Relaxed structures from a DFT study of interstitial N at the C core of the basal 90° Shockley partial in SiC (P63mc)

They can include metastable forms and reference structures, such as a clean host or a free molecule. Learned potentials proposed many of the starting structures, and made any amorphous part.

The defect in the dipole's cell (C448NSi448, net moment 1 μB), relaxed in r2SCAN:
897
Lattice="19.5527 -20.1928 -1.5565 17.7566 20.1928 1.5522 0 0 12.3107" pbc="T T T"
C 17.566 -17.968 -0.016
Si 19.354 -17.343 -0.012
C 19.442 -15.45 -0.012
Si 15.929 -14.801 -0.012
Si 21.228 -14.819 -0.012
C 15.964 -12.913 -0.011
C 21.276 -12.918 -0.012
Si 14.2 -12.284 -0.01
Si 19.505 -12.291 -0.012
Si 24.839 -12.298 -0.015
C 14.205 -10.414 -0.009
C 19.521 -10.401 -0.012
C 24.86 -10.39 -0.012
Si 12.431 -9.801 -0.006
Si 17.744 -9.777 -0.011
Si 23.08 -9.751 -0.012
Si 28.429 -9.759 -0.012
C 12.424 -7.931 -0.007
C 17.731 -7.888 -0.013
C 23.078 -7.842 -0.011
C 28.443 -7.83 -0.008
Si 8.896 -7.315 -0.003
Si 14.193 -7.32 -0.016
Si 19.498 -7.249 -0.013
Si 24.86 -7.194 -0.01
Si 30.236 -7.207 -0.016
C 14.172 -5.461 -0.025
C 8.916 -5.446 -0.001
C 19.453 -5.361 -0.016
C 24.834 -5.283 -0.007
C 30.264 -5.29 -0.021
Si 10.693 -4.861 0.015
Si 5.433 -4.773 0.003
Si 15.907 -4.78 -0.018
Si 21.214 -4.709 -0.016
Si 32.085 -4.693 -0.011
Si 26.623 -4.616 0.029
C 5.523 -2.881 0.017
C 15.831 -2.891 -0.026
C 21.104 -2.814 -0.022
C 32.165 -2.787 -0.018
Si 9.033 -2.347 0.045
Si 14.056 -2.303 -0.024
Si 3.797 -2.221 0.01
Si 19.29 -2.206 -0.022
Si 24.646 -2.113 0.006
Si 30.376 -2.11 -0.03
C 3.979 -0.325 0.017
C 19.079 -0.321 -0.026
C 36.002 -0.306 -0.009
Si 5.792 0.29 0.024
C 10.743 -3.012 0.058
C 26.567 -2.682 0.088
C 9.413 -0.56 0.225
Si 12.033 0.152 0.214
Si 27.163 0.539 0.367
Si 25.073 0.538 1.398
C 20.213 -17.978 1.531
Si 22.014 -17.353 1.535
C 22.101 -15.458 1.53
C 16.795 -15.437 1.526
Si 18.572 -14.811 1.526
Si 23.897 -14.834 1.529
C 13.318 -12.888 1.53
C 18.617 -12.917 1.527
C 23.942 -12.926 1.527
Si 16.851 -12.29 1.527
Si 22.168 -12.289 1.527
C 11.547 -10.414 1.535
C 16.862 -10.41 1.528
C 22.187 -10.391 1.527
C 27.534 -10.401 1.528
Si 9.772 -9.802 1.535
Si 15.087 -9.794 1.531
Si 20.406 -9.764 1.528
Si 25.756 -9.747 1.527
C 9.772 -7.936 1.533
C 15.076 -7.917 1.532
C 20.396 -7.866 1.527
C 25.763 -7.827 1.529
Si 11.544 -7.343 1.539
Si 16.837 -7.279 1.527
Si 22.171 -7.225 1.527
Si 27.55 -7.185 1.535
C 11.546 -5.49 1.549
C 6.285 -5.418 1.54
C 16.799 -5.399 1.523
C 22.127 -5.331 1.526
C 27.56 -5.266 1.545
Si 13.305 -4.877 1.521
Si 8.057 -4.826 1.541
Si 18.548 -4.741 1.523
Si 23.899 -4.674 1.53
Si 29.388 -4.656 1.532
C 13.302 -3.048 1.51
C 2.901 -2.853 1.547
C 18.445 -2.849 1.518
C 23.783 -2.78 1.53
C 29.456 -2.759 1.531
Si 6.418 -2.247 1.544
Si 16.651 -2.246 1.517
Si 21.948 -2.175 1.524
Si 33.118 -2.177 1.526
C 16.444 -0.359 1.511
C 1.333 -0.312 1.546
C 21.695 -0.293 1.521
C 33.355 -0.284 1.498
Si 14.637 0.227 1.473
Si 8.44 0.251 1.454
Si 19.895 0.323 1.525
Si 35.154 0.333 1.521
Si 29.92 0.393 1.521
C 8.722 2.126 1.51
C 14.346 2.121 1.536
C 3.32 2.207 1.546
C 19.713 2.216 1.53
C 24.9 2.39 1.546
Si 10.593 2.693 1.537
Si 5.132 2.825 1.539
Si 16.121 2.796 1.533
Si 21.457 2.866 1.532
Si 31.847 2.89 1.542
C 10.611 4.621 1.539
C 5.219 4.72 1.54
C 16.037 4.688 1.535
C 21.383 4.751 1.542
C 31.91 4.775 1.543
Si 7.024 5.33 1.526
Si 12.413 5.269 1.535
Si 17.813 5.343 1.538
Si 28.415 5.458 1.549
C 7.061 7.245 1.537
C 12.417 7.195 1.541
C 17.781 7.241 1.542
C 28.418 7.323 1.547
Si 10.637 7.847 1.541
Si 15.993 7.851 1.543
Si 21.333 7.894 1.547
C 10.651 9.768 1.545
C 15.999 9.751 1.546
C 21.329 9.775 1.548
Si 14.224 10.392 1.545
Si 19.558 10.4 1.547
C 14.253 12.301 1.548
C 19.581 12.294 1.549
Si 16.043 12.925 1.549
C 8.118 -2.948 1.553
Si 11.61 -2.375 1.611
Si 27.663 -2.092 1.604
C 6.628 -0.351 1.568
Si 3.132 0.316 1.551
C 30.072 2.286 1.557
Si 26.651 2.994 1.599
C 26.653 4.85 1.574
Si 23.134 5.409 1.551
C 23.11 7.29 1.551
Si 26.644 7.922 1.554
C 26.642 9.784 1.55
Si 24.871 10.403 1.551
C 24.879 12.277 1.552
Si 21.359 12.916 1.551
C 16.102 14.821 1.551
C 21.41 14.802 1.555
Si 17.899 15.451 1.553
C 18.01 17.348 1.556
Si 16.258 17.992 1.551
C 28.151 -0.238 1.733
C 12.096 -0.567 2.056
C 13.649 -0.526 2.859
Si 14.057 -2.355 3.035
Si 8.998 -2.331 3.044
Si 24.687 -2.117 3.039
N 9.154 -0.401 2.994
C 30.814 -0.251 3.012
C 24.41 -0.235 2.995
Si 22.553 0.361 3.039
Si 32.557 0.357 3.05
C 17.561 -17.967 3.064
Si 19.349 -17.341 3.067
C 19.438 -15.449 3.066
Si 15.939 -14.788 3.066
Si 21.224 -14.817 3.067
C 15.971 -12.905 3.068
C 21.273 -12.917 3.066
Si 14.202 -12.287 3.071
Si 19.503 -12.29 3.066
Si 24.84 -12.296 3.066
C 14.207 -10.417 3.072
C 19.519 -10.4 3.067
C 24.861 -10.388 3.066
Si 12.433 -9.806 3.075
Si 17.742 -9.778 3.068
Si 23.08 -9.75 3.066
Si 28.429 -9.755 3.068
C 12.428 -7.941 3.077
C 17.728 -7.888 3.069
C 23.079 -7.842 3.066
C 28.443 -7.828 3.075
Si 8.897 -7.333 3.072
Si 14.191 -7.316 3.077
Si 19.496 -7.249 3.067
Si 24.86 -7.195 3.067
Si 30.237 -7.207 3.076
C 8.914 -5.471 3.068
C 14.168 -5.451 3.08
C 19.449 -5.361 3.066
C 24.837 -5.286 3.066
C 30.266 -5.29 3.084
Si 10.671 -4.865 3.079
Si 5.433 -4.771 3.075
Si 15.91 -4.788 3.065
Si 21.21 -4.711 3.065
Si 32.092 -4.7 3.074
Si 26.626 -4.618 3.074
C 10.689 -2.989 3.099
C 5.528 -2.876 3.079
C 15.833 -2.907 3.059
C 21.092 -2.819 3.062
C 32.185 -2.805 3.078
C 26.575 -2.686 3.075
Si 3.8 -2.22 3.084
Si 19.277 -2.208 3.062
Si 30.414 -2.114 3.068
C 3.982 -0.323 3.093
C 19.047 -0.324 3.057
C 35.994 -0.304 3.072
Si 0.493 0.323 3.089
Si 5.778 0.296 3.09
Si 17.241 0.291 3.052
C 11.432 2.062 3.119
C 6.007 2.183 3.083
C 17.05 2.184 3.062
C 22.345 2.249 3.073
C 32.699 2.251 3.075
C 27.516 2.378 3.146
Si 13.342 2.677 3.063
Si 7.837 2.792 3.05
Si 18.805 2.834 3.065
Si 24.06 2.934 3.096
Si 34.473 2.867 3.074
Si 29.266 2.998 3.091
C 13.308 4.61 3.071
C 7.907 4.686 3.071
C 18.721 4.722 3.074
C 24.019 4.806 3.1
C 29.289 4.85 3.083
Si 9.719 5.286 3.08
Si 15.108 5.29 3.072
Si 20.483 5.373 3.079
Si 25.772 5.45 3.108
Si 31.06 5.432 3.082
C 9.739 7.212 3.082
C 15.094 7.207 3.079
C 20.452 7.264 3.083
C 25.762 7.318 3.096
Si 13.312 7.841 3.078
Si 7.963 7.874 3.08
Si 18.669 7.873 3.081
Si 23.988 7.914 3.09
Si 29.304 7.916 3.087
C 13.323 9.753 3.083
C 18.669 9.764 3.084
C 23.984 9.784 3.088
Si 11.548 10.414 3.083
Si 16.894 10.392 3.083
Si 22.214 10.405 3.087
C 11.569 12.339 3.086
C 16.923 12.294 3.086
C 22.231 12.29 3.089
Si 13.368 12.946 3.085
Si 18.706 12.922 3.088
Si 24.005 12.897 3.089
C 13.416 14.847 3.086
C 18.765 14.813 3.091
Si 20.552 15.444 3.093
Si 15.227 15.464 3.088
C 15.331 17.363 3.088
Si 18.916 17.984 3.096
Si 10.97 0.203 3.254
Si 27.869 0.565 3.439
Si 8.398 0.243 4.523
Si 14.462 0.229 4.513
Si 29.963 0.538 4.469
C 20.211 -17.976 4.604
Si 22.011 -17.35 4.609
C 22.098 -15.456 4.605
C 16.792 -15.439 4.605
Si 18.57 -14.811 4.605
Si 23.894 -14.832 4.605
C 13.315 -12.896 4.61
C 18.616 -12.917 4.606
C 23.939 -12.924 4.603
Si 16.85 -12.29 4.607
Si 22.166 -12.288 4.604
C 11.548 -10.415 4.614
C 16.86 -10.409 4.609
C 22.187 -10.39 4.605
C 27.534 -10.398 4.606
Si 9.774 -9.806 4.613
Si 15.087 -9.791 4.612
Si 20.407 -9.762 4.605
Si 25.756 -9.744 4.605
C 9.775 -7.942 4.609
C 15.075 -7.914 4.617
C 20.398 -7.864 4.605
C 25.762 -7.823 4.607
Si 11.544 -7.337 4.612
Si 16.836 -7.275 4.611
Si 22.174 -7.222 4.605
Si 27.546 -7.175 4.614
C 11.535 -5.476 4.616
C 6.284 -5.425 4.61
C 16.793 -5.394 4.611
C 22.134 -5.325 4.603
C 27.538 -5.242 4.624
Si 8.058 -4.838 4.595
Si 13.276 -4.821 4.611
Si 18.541 -4.737 4.604
Si 23.91 -4.666 4.603
Si 29.343 -4.605 4.608
C 8.123 -2.95 4.566
C 2.905 -2.852 4.623
C 13.224 -2.931 4.604
C 18.427 -2.843 4.6
C 23.816 -2.764 4.593
C 29.339 -2.632 4.603
Si 6.418 -2.268 4.613
Si 16.624 -2.24 4.595
Si 21.958 -2.172 4.593
Si 33.129 -2.178 4.608
C 6.636 -0.367 4.624
C 16.337 -0.358 4.554
C 1.357 -0.312 4.632
C 21.694 -0.293 4.568
C 33.356 -0.285 4.605
Si 3.174 0.311 4.65
Si 19.89 0.324 4.581
Si 35.152 0.334 4.614
Si 25.115 0.39 4.594
C 8.734 2.11 4.575
C 14.327 2.127 4.579
C 3.338 2.203 4.636
C 19.707 2.216 4.601
C 24.948 2.288 4.628
C 30.13 2.389 4.62
Si 5.158 2.81 4.641
Si 16.113 2.788 4.589
Si 21.449 2.866 4.608
Si 31.88 2.933 4.616
C 10.613 4.641 4.635
C 5.227 4.711 4.629
C 16.035 4.684 4.607
C 21.379 4.753 4.616
C 26.651 4.837 4.65
C 31.93 4.804 4.619
Si 7.03 5.329 4.62
Si 12.421 5.278 4.615
Si 17.812 5.34 4.61
Si 23.128 5.422 4.626
Si 28.415 5.448 4.633
C 7.063 7.246 4.621
C 12.419 7.202 4.618
C 17.782 7.24 4.618
C 23.106 7.298 4.627
C 28.418 7.316 4.628
Si 10.639 7.853 4.62
Si 15.996 7.854 4.615
Si 21.331 7.896 4.623
Si 26.645 7.92 4.633
C 10.652 9.772 4.622
C 16 9.754 4.619
C 21.327 9.776 4.624
C 26.643 9.781 4.628
Si 14.224 10.395 4.62
Si 19.557 10.401 4.623
Si 24.87 10.398 4.627
C 14.253 12.305 4.623
C 19.581 12.295 4.626
C 24.878 12.272 4.627
Si 16.043 12.926 4.624
Si 21.359 12.917 4.627
C 16.102 14.822 4.627
C 21.411 14.804 4.63
Si 17.899 15.453 4.629
C 18.009 17.351 4.634
Si 16.255 17.993 4.629
Si 11.457 -2.377 4.682
Si 27.382 -2.062 4.67
Si 10.607 2.73 4.653
Si 26.658 2.976 4.673
C 26.89 -0.231 4.795
C 10.927 -0.558 4.976
C 9.468 -0.56 5.736
C 17.563 -17.968 6.137
Si 19.349 -17.341 6.141
C 19.438 -15.449 6.143
Si 15.928 -14.801 6.144
Si 21.223 -14.816 6.143
C 15.963 -12.913 6.145
C 21.273 -12.916 6.143
Si 14.199 -12.284 6.147
Si 19.503 -12.289 6.144
Si 24.84 -12.295 6.141
C 14.203 -10.414 6.149
C 19.519 -10.4 6.144
C 24.861 -10.388 6.143
Si 17.743 -9.775 6.146
Si 28.43 -9.755 6.144
Si 23.08 -9.75 6.143
C 17.731 -7.886 6.147
C 23.079 -7.841 6.144
C 28.443 -7.827 6.148
Si 8.892 -7.341 6.145
Si 19.497 -7.247 6.144
Si 24.86 -7.194 6.146
Si 30.237 -7.206 6.14
C 8.906 -5.487 6.133
C 19.451 -5.358 6.141
C 24.835 -5.283 6.149
C 30.264 -5.289 6.135
Si 5.429 -4.792 6.149
Si 15.894 -4.765 6.146
Si 21.212 -4.707 6.14
Si 32.085 -4.693 6.144
C 5.521 -2.904 6.142
C 15.796 -2.873 6.142
C 21.096 -2.812 6.133
C 32.165 -2.787 6.138
Si 8.995 -2.385 6.095
Si 19.277 -2.203 6.132
Si 30.376 -2.11 6.125
C 13.76 -0.386 6.128
C 19.041 -0.319 6.118
C 24.231 -0.259 6.096
C 36.007 -0.306 6.145
C 30.636 -0.218 6.076
Si 17.211 0.295 6.109
Si 22.487 0.353 6.117
Si 32.489 0.367 6.121
C 17.038 2.188 6.13
C 22.334 2.248 6.142
Si 13.435 2.777 6.138
Si 18.801 2.832 6.138
Si 24.054 2.938 6.149
C 13.36 4.674 6.149
C 18.72 4.722 6.15
Si 15.139 5.324 6.149
Si 12.43 -9.799 6.154
C 12.422 -7.927 6.157
Si 14.183 -7.298 6.153
C 14.151 -5.422 6.155
Si 10.669 -4.891 6.17
Si 26.623 -4.616 6.184
C 10.681 -3.061 6.197
C 26.567 -2.682 6.243
Si 14.012 -2.271 6.15
Si 3.809 -2.228 6.164
Si 24.646 -2.113 6.161
C 4.06 -0.333 6.202
Si 0.493 0.324 6.16
Si 5.925 0.26 6.245
C 11.653 2.128 6.161
C 6.068 2.159 6.189
C 32.686 2.252 6.153
C 27.504 2.357 6.225
Si 7.915 2.754 6.153
Si 29.258 2.946 6.174
Si 34.467 2.864 6.155
C 7.93 4.669 6.154
C 24.015 4.808 6.157
C 29.282 4.819 6.17
Si 9.733 5.303 6.171
Si 20.483 5.372 6.155
Si 25.771 5.447 6.182
Si 31.053 5.42 6.16
C 9.742 7.223 6.164
C 15.11 7.228 6.156
C 20.452 7.263 6.16
C 25.762 7.316 6.173
Si 7.964 7.88 6.159
Si 13.323 7.851 6.155
Si 18.671 7.874 6.157
Si 23.987 7.912 6.167
Si 29.304 7.917 6.165
C 13.328 9.758 6.159
C 18.669 9.764 6.16
C 23.983 9.781 6.165
Si 11.552 10.412 6.162
Si 16.894 10.393 6.159
Si 22.213 10.403 6.164
C 11.575 12.33 6.164
C 16.922 12.295 6.163
C 22.229 12.287 6.165
Si 13.371 12.944 6.165
Si 18.706 12.922 6.165
Si 24.004 12.891 6.164
C 13.422 14.844 6.168
C 18.765 14.813 6.167
Si 20.553 15.443 6.17
Si 15.23 15.463 6.167
C 15.338 17.361 6.169
Si 18.92 17.985 6.174
Si 11.976 0.234 6.261
Si 27.164 0.54 6.523
Si 9.436 0.23 7.46
C 8.091 -3.019 7.613
Si 25.073 0.539 7.553
C 8.956 2.125 7.619
C 20.208 -17.978 7.679
Si 22.008 -17.351 7.68
C 22.097 -15.456 7.68
C 16.794 -15.437 7.682
Si 18.571 -14.81 7.681
Si 23.894 -14.832 7.675
C 13.317 -12.889 7.686
C 18.616 -12.916 7.682
C 23.939 -12.925 7.678
Si 16.85 -12.289 7.683
Si 22.167 -12.288 7.681
C 11.546 -10.412 7.692
C 16.86 -10.408 7.683
C 22.187 -10.39 7.682
C 27.536 -10.401 7.682
Si 9.772 -9.799 7.694
Si 15.086 -9.789 7.686
Si 20.407 -9.763 7.683
Si 25.757 -9.747 7.682
C 9.769 -7.931 7.692
C 15.074 -7.909 7.686
C 20.398 -7.865 7.682
C 25.764 -7.826 7.684
Si 11.54 -7.328 7.702
Si 16.835 -7.27 7.684
Si 22.172 -7.224 7.682
Si 27.551 -7.184 7.691
C 11.528 -5.469 7.714
C 6.271 -5.439 7.691
C 16.793 -5.386 7.681
C 22.128 -5.331 7.68
C 27.561 -5.266 7.701
Si 8.047 -4.863 7.665
Si 13.264 -4.8 7.694
Si 18.544 -4.735 7.679
Si 23.899 -4.673 7.684
Si 29.388 -4.656 7.687
C 2.908 -2.861 7.7
C 13.198 -2.91 7.696
C 18.434 -2.842 7.673
C 23.782 -2.779 7.684
C 29.456 -2.759 7.687
Si 6.39 -2.345 7.7
Si 11.431 -2.308 7.728
Si 16.636 -2.23 7.675
Si 21.946 -2.174 7.676
Si 33.118 -2.177 7.681
C 1.344 -0.314 7.696
C 16.412 -0.345 7.666
C 21.687 -0.292 7.668
C 33.353 -0.284 7.652
Si 3.15 0.31 7.707
Si 14.605 0.274 7.67
Si 19.883 0.325 7.667
Si 35.151 0.333 7.673
Si 29.92 0.393 7.677
C 3.33 2.203 7.701
C 14.368 2.167 7.681
C 19.707 2.218 7.678
C 30.072 2.286 7.712
C 24.899 2.39 7.701
Si 5.152 2.812 7.701
Si 10.742 2.772 7.705
Si 16.138 2.813 7.68
Si 21.453 2.866 7.684
Si 31.847 2.89 7.698
C 5.225 4.713 7.696
C 10.672 4.671 7.702
C 16.052 4.704 7.689
C 21.381 4.752 7.695
C 26.653 4.85 7.73
C 31.91 4.775 7.699
Si 7.031 5.33 7.684
Si 12.456 5.313 7.696
Si 17.822 5.35 7.691
Si 23.133 5.409 7.705
Si 28.415 5.458 7.705
C 7.062 7.247 7.693
C 12.433 7.223 7.696
C 17.788 7.247 7.697
C 23.11 7.29 7.706
C 28.417 7.322 7.703
Si 10.645 7.857 7.702
Si 16.002 7.863 7.696
Si 21.333 7.892 7.7
Si 26.644 7.921 7.71
C 10.653 9.774 7.702
C 16.002 9.759 7.699
C 21.328 9.773 7.701
C 26.642 9.784 7.707
Si 14.225 10.396 7.7
Si 19.556 10.398 7.701
Si 24.867 10.396 7.704
C 14.253 12.304 7.703
C 19.579 12.291 7.703
C 24.873 12.267 7.704
Si 16.044 12.926 7.703
Si 21.356 12.91 7.705
C 16.104 14.821 7.706
C 21.406 14.795 7.706
Si 17.901 15.451 7.708
C 18.013 17.348 7.711
Si 16.261 17.992 7.707
Si 27.663 -2.092 7.759
C 11.197 -0.413 7.812
Si 26.651 2.994 7.755
C 6.731 -0.501 7.864
C 28.15 -0.239 7.889
C 8.211 -0.491 8.594
C 24.407 -0.234 9.147
C 17.56 -17.968 9.218
Si 19.348 -17.342 9.219
C 19.438 -15.449 9.22
Si 15.939 -14.788 9.222
Si 21.224 -14.817 9.219
C 15.97 -12.905 9.223
C 21.273 -12.917 9.22
Si 14.201 -12.286 9.225
Si 19.503 -12.29 9.221
Si 24.841 -12.299 9.216
C 14.205 -10.416 9.225
C 19.52 -10.4 9.222
C 24.862 -10.39 9.22
Si 12.432 -9.8 9.23
Si 17.743 -9.777 9.222
Si 23.081 -9.751 9.221
Si 28.43 -9.757 9.224
C 12.427 -7.932 9.232
C 17.731 -7.887 9.22
C 23.08 -7.842 9.221
C 28.443 -7.828 9.231
Si 8.89 -7.32 9.231
Si 14.187 -7.301 9.223
Si 19.497 -7.248 9.22
Si 24.861 -7.196 9.222
Si 30.237 -7.207 9.233
C 8.893 -5.457 9.227
C 14.16 -5.428 9.218
C 19.451 -5.36 9.217
C 24.837 -5.286 9.221
C 30.266 -5.29 9.239
Si 5.429 -4.796 9.242
Si 10.638 -4.821 9.235
Si 15.899 -4.764 9.219
Si 21.212 -4.71 9.218
Si 32.092 -4.7 9.23
Si 26.626 -4.618 9.229
C 15.81 -2.873 9.214
C 21.095 -2.818 9.214
C 32.184 -2.805 9.233
C 26.575 -2.686 9.23
Si 8.837 -2.3 9.161
Si 14.029 -2.265 9.225
Si 3.802 -2.237 9.244
Si 19.282 -2.205 9.212
Si 24.687 -2.117 9.193
Si 30.414 -2.114 9.224
C 13.803 -0.38 9.223
C 19.056 -0.321 9.202
C 30.814 -0.251 9.167
C 35.989 -0.305 9.221
Si 0.485 0.323 9.233
Si 17.259 0.302 9.204
Si 22.549 0.362 9.189
Si 32.557 0.357 9.204
C 6.041 2.151 9.218
C 17.054 2.195 9.218
C 22.341 2.249 9.226
C 32.699 2.251 9.23
Si 7.912 2.751 9.161
Si 13.447 2.78 9.241
Si 18.81 2.84 9.221
Si 34.472 2.867 9.229
Si 29.266 2.997 9.247
C 7.93 4.666 9.199
C 13.366 4.677 9.233
C 18.726 4.728 9.23
C 29.288 4.849 9.239
Si 9.742 5.28 9.239
Si 15.144 5.328 9.233
Si 20.486 5.375 9.235
Si 31.059 5.431 9.238
C 9.745 7.21 9.239
C 15.112 7.232 9.236
C 20.454 7.266 9.239
Si 7.967 7.873 9.234
Si 13.323 7.852 9.239
Si 18.673 7.877 9.237
Si 23.987 7.913 9.246
Si 29.303 7.917 9.243
C 13.327 9.761 9.241
C 18.669 9.765 9.24
C 23.983 9.782 9.244
Si 11.55 10.417 9.241
Si 16.895 10.395 9.24
Si 22.21 10.4 9.242
C 11.57 12.342 9.242
C 16.923 12.295 9.242
C 22.223 12.281 9.244
Si 13.369 12.947 9.241
Si 18.706 12.92 9.243
Si 23.997 12.884 9.244
C 13.417 14.847 9.241
C 18.766 14.811 9.246
Si 20.554 15.436 9.248
Si 15.228 15.463 9.243
C 15.331 17.362 9.242
Si 18.922 17.981 9.249
C 5.524 -2.918 9.256
C 10.601 -2.93 9.253
C 3.966 -0.338 9.252
Si 11.989 0.223 9.329
Si 5.76 0.254 9.273
C 11.664 2.118 9.265
C 27.515 2.378 9.301
Si 24.058 2.934 9.251
C 24.018 4.806 9.255
Si 25.771 5.45 9.264
C 25.762 7.318 9.253
Si 27.869 0.565 9.595
Si 8.341 0.252 10.341
Si 29.963 0.538 10.625
C 23.818 -2.764 10.747
Si 16.651 -2.232 10.749
Si 21.961 -2.173 10.747
C 16.446 -0.347 10.744
C 21.699 -0.293 10.72
Si 14.638 0.263 10.746
Si 19.899 0.324 10.734
Si 25.112 0.39 10.748
C 8.738 2.116 10.707
C 20.21 -17.977 10.757
Si 22.01 -17.35 10.757
C 22.1 -15.456 10.756
C 16.793 -15.44 10.76
Si 18.572 -14.813 10.761
Si 23.896 -14.833 10.752
C 13.314 -12.894 10.764
C 18.617 -12.918 10.761
C 23.941 -12.925 10.755
Si 16.851 -12.291 10.762
Si 22.168 -12.289 10.758
C 11.546 -10.412 10.767
C 16.862 -10.411 10.762
C 22.188 -10.391 10.76
C 27.533 -10.404 10.759
Si 9.772 -9.796 10.77
Si 15.088 -9.793 10.761
Si 20.408 -9.763 10.76
Si 25.756 -9.747 10.76
C 9.771 -7.927 10.769
C 15.079 -7.917 10.757
C 20.399 -7.864 10.759
C 25.762 -7.825 10.762
Si 11.54 -7.321 10.765
Si 16.838 -7.274 10.758
Si 22.174 -7.222 10.759
Si 27.546 -7.176 10.769
C 11.531 -5.457 10.762
C 6.285 -5.424 10.779
C 16.798 -5.392 10.754
C 22.135 -5.326 10.757
C 27.538 -5.242 10.779
Si 8.054 -4.808 10.77
Si 13.283 -4.825 10.759
Si 18.547 -4.737 10.755
Si 23.911 -4.667 10.757
Si 29.342 -4.605 10.764
C 13.239 -2.955 10.752
C 2.901 -2.858 10.781
C 8.119 -2.928 10.786
C 18.443 -2.845 10.75
C 29.339 -2.632 10.759
Si 11.485 -2.371 10.799
Si 6.413 -2.262 10.798
Si 33.129 -2.178 10.763
Si 27.381 -2.062 10.826
C 6.604 -0.372 10.818
C 1.33 -0.314 10.777
C 33.355 -0.286 10.759
Si 3.129 0.311 10.787
Si 35.151 0.334 10.768
C 3.326 2.203 10.772
C 14.377 2.158 10.773
C 19.708 2.217 10.758
C 24.946 2.288 10.783
C 30.13 2.389 10.776
Si 10.654 2.647 10.79
Si 5.149 2.813 10.761
Si 16.142 2.811 10.766
Si 21.45 2.867 10.764
Si 31.88 2.932 10.772
Si 26.657 2.975 10.828
C 10.632 4.601 10.782
C 5.224 4.712 10.765
C 16.054 4.702 10.77
C 21.38 4.754 10.773
C 26.651 4.836 10.805
C 31.93 4.804 10.774
Si 7.033 5.316 10.753
Si 12.428 5.277 10.773
Si 17.823 5.35 10.772
Si 23.128 5.422 10.782
Si 28.415 5.448 10.788
C 7.063 7.237 10.767
C 12.421 7.202 10.774
C 17.788 7.247 10.776
C 23.107 7.299 10.784
C 28.417 7.316 10.783
Si 10.641 7.851 10.777
Si 16.001 7.861 10.777
Si 21.331 7.896 10.78
Si 26.645 7.922 10.789
C 10.652 9.771 10.778
C 16.002 9.758 10.779
C 21.327 9.775 10.782
C 26.642 9.785 10.785
Si 14.225 10.396 10.78
Si 19.556 10.399 10.781
Si 24.869 10.4 10.784
C 14.253 12.305 10.781
C 19.578 12.291 10.783
C 24.874 12.273 10.784
Si 16.044 12.926 10.781
Si 21.355 12.909 10.784
C 16.102 14.822 10.782
C 21.405 14.792 10.788
Si 17.9 15.451 10.784
C 18.01 17.349 10.786
Si 16.256 17.992 10.782
C 11.282 -0.511 10.907
C 26.888 -0.231 10.95
C 9.827 -0.392 11.153
C 30.637 -0.218 12.232
C 13.855 -0.416 12.259
C 24.231 -0.259 12.253
Si 0.486 0.323 12.315
Si 17.272 0.296 12.285
Si 22.487 0.352 12.274
Si 32.49 0.367 12.277
C 6.005 2.178 12.309
C 17.053 2.189 12.304
C 22.334 2.248 12.299
C 32.687 2.252 12.309
Si 13.414 2.745 12.314
Si 7.842 2.753 12.261
Si 18.81 2.835 12.304
Si 24.054 2.938 12.305
Si 29.257 2.946 12.33
Si 34.469 2.863 12.311
C 7.911 4.667 12.294
C 13.345 4.651 12.31
C 18.724 4.724 12.31
C 24.016 4.808 12.314
C 29.282 4.819 12.325
Si 9.721 5.275 12.306
Si 15.128 5.313 12.308
Si 20.486 5.373 12.314
Si 25.771 5.448 12.337
Si 31.053 5.421 12.316
C 9.74 7.207 12.312
C 15.104 7.22 12.312
C 20.453 7.264 12.318
C 25.762 7.316 12.328
Si 13.316 7.84 12.314
Si 7.964 7.87 12.309
Si 18.671 7.875 12.317
Si 23.987 7.914 12.324
Si 29.302 7.919 12.319
C 13.326 9.752 12.317
C 18.669 9.764 12.32
C 23.984 9.784 12.323
Si 11.551 10.409 12.318
Si 16.894 10.392 12.319
Si 22.213 10.404 12.321
C 11.575 12.328 12.32
C 16.922 12.293 12.321
C 22.23 12.288 12.323
Si 13.371 12.943 12.321
Si 18.705 12.92 12.322
Si 24.006 12.896 12.325
C 13.422 14.844 12.323
C 18.764 14.812 12.324
Si 20.552 15.439 12.327
Si 15.23 15.462 12.322
C 15.338 17.361 12.323
Si 18.916 17.982 12.328
C 11.617 2.053 12.369
C 27.504 2.356 12.38
